DFT results

| crystal | symmetry | method | reflectance (450 nm) [%] | reflectance (550 nm) [%] | reflectance (633 nm) [%] | reflectance (650 nm) [%] |
|---|---|---|---|---|---|---|
| TaVMo14 | Cmmm, No. 65 | r²SCAN | 59 | 59 | 60 | 61 |
| gamma-Cu3Sn | - | r²SCAN | 62 | 61 | 56 | 54 |
| LaPdPt2Ga2 | P-3m1, No. 164 | r²SCAN | 51 | 55 | 60 | 61 |
| LaIrInGa4 | P4/mmm, No. 123 | r²SCAN | 51 | 48 | 58 | 59 |
| CaIn | Pm-3m, No. 221 | r²SCAN | 58 | 58 | 70 | 70 |
| Ba2AgGa4Sn3 | P-4m2, No. 115 | r²SCAN | 57 | 55 | 54 | 55 |
| Ba2AgIrO6 | Fm-3m, No. 225 | r²SCAN | 32 | 27 | 22 | 21 |
| CaLa2Al9 | R-3m, No. 166 | r²SCAN | 65 | 66 | 68 | 68 |
| Hf3Zr3Sn2 | Pmmm | r²SCAN | 51 | 47 | 55 | 60 |
| La2Ir9B6 | P6/mmm, No. 191 | r²SCAN | 43 | 43 | 44 | 45 |
| La4ZnTe3 | Cmmm, No. 65 | r²SCAN+rVV10 | 23 | 21 | 33 | 36 |
| ZrPdGe | Pnma, No. 62 | r²SCAN | 48 | 49 | 54 | 54 |
| SmRh4B4 | P4_2/nmc, No. 137 | r²SCAN | 53 | 51 | 52 | 54 |
| ScHf2AlC | P4/mmm, No. 123 | r²SCAN | 56 | 50 | 47 | 46 |
| MgRhCu2 | F-43m, No. 216 | r²SCAN | 53 | 56 | 62 | 62 |
| La4Pd3Te8 | P-4m2, No. 115 | r²SCAN+rVV10 | 43 | 48 | 41 | 40 |
| Sr3MgCu3 | Cmcm, No. 63 | r²SCAN | 58 | 72 | 72 | 72 |
| PrPdHg | P-62m, No. 189 | r²SCAN | 45 | 51 | 51 | 52 |
| Sc6MgPd5 | Immm, No. 71 | r²SCAN | 30 | 40 | 52 | 54 |
| BaPtGe | Pnma | r²SCAN | 37 | 43 | 49 | 49 |
| Rh2MnSi | Fm-3m | r²SCAN | 42 | 43 | 45 | 46 |
| MgRhBi2 | P-3m1, No. 164 | r²SCAN | 54 | 62 | 65 | 65 |
| CaZnSn | Pnma, No. 62 | r²SCAN | 58 | 58 | 53 | 53 |
| Sr2RhPtAl4 | Amm2, No. 38 | r²SCAN | 37 | 49 | 59 | 60 |